Simulation summary

According to CHGNet 0.3.0 (machine-learned potential), orthorhombic W2MoSi6 in C222, #21 (-0.5% [001] uniaxial strain) has an energy relative to the unstrained structure of 0.086 meV/atom and a uniaxial normal stress (compression negative) of -0.442 GPa.
At the PET-OMAD-S (machine-learned potential) level, hexagonal Ti4InAlC2 in P-6m2, #187 (ε_biax = +3% in the (0001) plane, all other strains zero) shows an energy relative to the unstrained structure of 25.39 meV/atom and an average in-plane normal stress (+ tensile, − compressive) of 9.106 GPa.